{"compound": "monoclinic Ca2AlF8", "space_group": "C2/m", "system": "sheared by +4.5% between the [100] and [010] axes", "method": "r2SCAN+D3(BJ)", "calculated E_gap [eV]": 0.0}
{"compound": "trigonal SrBeSbH", "space_group": "P3m1", "system": "[0001] axis strained uniaxially by -1.5%", "method": "r²SCAN", "cell volume per atom [Å^3/atom]": 19}